Calculated properties

Calculations on a sheet of NiSe (biaxial strain ε$_∥$ = +2%) with revPBE yield a density of states within about 0.2 eV of the Fermi energy of 1.192 states/eV per atom, an energy difference ΔE with respect to the unstrained lattice of 2.960 meV per atom and an average in-plane stress (tensile positive) of 0.772 N/m. Calculations on PtP2 (C2/c) (on the lattice of NiP2) with DFT-HSE06 (remark: doubtful) yield a calculated lowest direct bandgap of 0.574 eV. With PBEsol+D3(BJ), we obtain for ordered CdSe$_{0.5}$Te$_{0.5}$ (R3m) (remark: without LO-TO splitting) a highest Γ-point phonon frequency of 186 cm⁻¹. With MACE-MPA-0 (machine-learned potential), we obtain for CdNiO$_2$ (R$\bar{3}$m) a min. optical phonon freq. at Γ (imag. as negative) of 132.8 cm⁻¹. Calculations on ordered Ba$_{0.5}$Ca$_{0.5}$TiO$_3$ (P4/mmm) (+1.2% (110) biaxial strain) with rigid-ion Morse (force field) yield a mean atomic volume of 12 Å³ per atom. With PET-OMAD-S (machine-learned potential), we obtain for WPN3 (Amm2) (-1% biaxial strain in the (010) plane) an energy difference ΔE with respect to the unstrained lattice of 3.665 meV per atom and a half-trace of the in-plane stress tensor (compression negative) of -4.370 GPa. Calculations on B$_2$NP (P3m1) with DFT-r2SCAN yield an E$_f$ of -0.3 eV atom⁻¹. Calculations on YInAlSb$_3$ (I4mm) with DFT-PBE yield a density of states at the Fermi level of 0.473 states/eV per atom. With DFT-PBEsol, we obtain for Li$_{12}$CrMoN$_8$ (P$\bar{4}$m2) a hole effective mass (harmonic mean over directions) of 1.353 m₀. With DFT-PBEsol, we obtain for Sn3N4 (I-43d) an electron band mass of 0.09 m₀. Calculations on NiAs-type MnSe (P6$_3$/mmc) (-1% (0001) biaxial strain) with PET-OMat-S (machine-learned potential) yield a min. optical phonon freq. at Γ (imag. as negative) of 130.6 cm⁻¹. With HSE06@PBE, we obtain for AgTlTe (Pnma) (+1.6% equibiaxial strain in (001), other strain components zero) a calculated lowest direct bandgap of 1.177 eV.